DFT results

Compound  Symmetry  System  Theory  Remark  Result  experiment
In  -  slab model of the (111) surface, ca. 9 Å thick, outermost indium exchanged for silver  GGA-PBEsol  -  workfunction 4.1 eV  -
orthorhombic CrVO4  Cmcm  (110) surface, 4.6 Å film  GGA-PBE  -  net magnetization 0.5 μB per atom  -
LaY2NbO7 (lanthanum yttrium niobium oxide)  Cmcm  -  PBE0@PBE  -  calculated VBM–CBM gap 5.7 eV  -
SiGe  Cm  -  LDA  -  lattice parameter along the a axis 14.47 Å; lattice constant b 3.886 Å; c 9.283 Å  -
CdPO3  -  2D form  HSE  -  electron affinity (EA) 5.5 eV  -
AlInAsSb  P3m1  (11-20) surface, 6.5 Å thick film  GGA-PBEsol  -  mean nearest-neighbor separation 2.540 Å; distance between the top and bottom atomic planes of the slab 4.868 Å; minimum distance between any two atoms 2.416 Å  -
WGeSi  Cmcm  (001) surface, 11.5 Å thick film  GGA-PBEsol  -  calculated VBM–CBM gap 0.0 eV  -
ScGaN2 (scandium gallium nitride)  R-3m  C_N center, site fraction 1/14  LDA  -  lattice parameter along the a axis 3.100 Å; c 14.61 Å; mean dopant–neighbour distance over the 6 closest atoms 2.168 Å; ΔV/V (per-atom volumes) 0.868 %  -
KTlAg6Se4  Cm  -  MACE-MPA-0 (machine-learned potential)  -  E_form -0.3 eV/atom  -
InGaAlAs3 (indium gallium aluminum arsenide)  P3m1  -  GGA-PBEsol  without LO-TO splitting  maximum zone-center phonon frequency (no LO-TO splitting) 359 cm-1  -
MoW2S5Se  Cm  2D form, 1 monolayer  PET-OMat-S+D3(BJ) (machine-learned potential)  -  energy of cleavage 0.5 J/m^2  -
Mg3ZnO4 (magnesium zinc oxide)  Pmmm  V_Mg[0] center (site 1 of 2), 32 atoms per supercell  PBE+D3  -  calculated widest band gap in the vicinity of the Fermi level 3.280 eV; calculated energy of the lowest unoccupied state relative to the highest occupied state 0.000 eV  -
TiCs2Cl4Br2  Imm2  -  SevenNet-0+D3(BJ) (machine-learned potential)  -  cell volume per atom 32 Å3/atom  -
Li4Cl3I  R-3m  -  LDA  -  cell volume per atom 18 Å3/atom  -
Pt-Cu-Al compound PtCuAl3  P3m1  (11-20) surface, 4.2 Å thick film  GGA-PBE  -  mean nearest-neighbor separation 2.523 Å; distance between the top and bottom atomic planes of the slab 2.233 Å; minimum distance between any two atoms 2.506 Å  -
CuPt-ordered In2PAs  -  In_P[0] center, 28 atoms per supercell  GGA-PBE  doubtful: the moment doesn't fit the electron count, so bands are partly filled on this k-mesh  M_tot per cell 1.245 μ_B; max. atomic spin moment m_s 0.158 μ_B  -
TiCoSi (titanium cobalt silicide)  P31m  Bi_Si center (next to 3 Co and 6 Ti), site fraction 1/9  LDA  doubtful: it includes the strain energy of another functional's geometry  substitution energy E_sub 3.3 eV  -
Mo3WSTe7  Pm  V_Mo[0] center (site 2 of 3), 48 atoms per supercell  PBE+D3(BJ)  -  average outward relaxation of the first-neighbor shell around the defect -0.058 Å; maximum host-atom displacement 0.327 Å  -
Co-Pt-Ni compound CoPtNi  P3m1  -  GGA-PBEsol  -  net magnetization 0.9 μB per atom  -
NbTaLi8K2O10  P1  -  LDA  doubtful  mean interatomic distance between tantalum and its 5 nearest neighbouring atoms 1.946 Å  -
LaAsTe  Pnma  (010) surface, 8.3 Å film  PBEsol+D3  -  calculated smallest direct gap 0.689 eV  -
ZnSiN2  P3m1  Sb_Si center, at a (0001) biaxial strain of +1.2% (ordered structure's axes), site fraction 1/9  GGA-PBE  -  M_tot per cell 0.906 μ_B; max. atomic spin moment m_s 0.152 μ_B  -
Si2GeSn  P3m1  (11-20) surface, H-passivated thin film, t = 6.1 Å  GGA-PBEsol  -  z_max − z_min of the non-H nuclei in the slab 4.205 Å; shortest distance between non-H atoms 2.358 Å  -
Heusler GaPd2Li  -  (110) surface, 6.3 Å thick film  LDA  doubtful  D(E) averaged from about 0.2 eV below to about 0.2 eV above E_F 0.267 states/eV per atom  -
Co-Ni compound CoNi2  -  slab model of the (0001) surface, ~12 Å slab cut parallel to the {111} planes of the cubic parent structure  LDA  -  workfunction 5.3 eV  -
CdF2 (cadmium fluoride)  -  V_Cd[0] center in a sheet, F-rich environment, 36 atoms per supercell  SevenNet-0 (machine-learned potential)  -  formation energy E_f -1.5 eV  -
ZrHf2S2Se4  Cm  -  LDA  -  calculated VBM–CBM gap 0.2 eV  -
AgCuClBr  P3m1  (11-20) surface, 7.9 Å film  GGA-PBEsol  -  ionization potential 5.6 eV  -
alpha-cristobalite SiO2  P41212  (001) surface, 5.3 Å film  LDA  -  surface energy 2.4 J/m^2  SiO2 (phase not stated): mean surface energy = 0.3 J/m²
TiNbO4 (titanium niobium oxide)  F222  -  HSE03  -  max. atomic spin moment m_s 0.444 μ_B  -
MoSeTe  P-3m1  2D form, number of layers: 2  rev-vdW-DF2  -  CBM effective mass 0.61 m_e  -
alpha-Ti  P63/mmc  (11-20) surface, 7.2 Å film  GGA-PBE  doubtful  D(E) averaged from about 0.2 eV below to about 0.2 eV above E_F 1.055 states/eV per atom  -